DFT results

Crystal & Case & Functional & Mean bond length d_N–Si from the defect N to its 3 nearest Si atoms (64-atom host supercell, 1×1×1 k-mesh) [Å] \\
\hline
Si & substitutional Se dopant neighboring a N interstitial (Se$_{\mathrm{Si}}$–N$_{\mathrm{i}}$), charge state +1, Cs symmetry & RPBE at r2SCAN's lattice & 1.747 \\